[r2SCAN molecular dynamics] hydroxylated monoclinic HfO2(001), with 7.6 bridging OH per nm², then modified (OH replaced by Br: 0.9 per nm²), recoil ejection of HfBr from the surface, 17.0 eV kick of the HfBr group as a whole away from the surface along its normal, attached through 6 Hf-O bonds, Hf 2.44 Å below the topmost atom, 1.06 nm² cell at 0 K, one trajectory, fragment = kicked atoms with any co-departing ligands, minus dropped ones (remark: may be off, as the trajectory didn't conserve energy well): rise of the departing fragment (at 149.56 fs) = 3.51 Å, rise of the departing fragment (at 190.7 fs) = 4.01 Å, rise of the departing fragment (at 233.14 fs) = 4.51 Å, rise of the departing fragment (at 281.46 fs) = 5.00 Å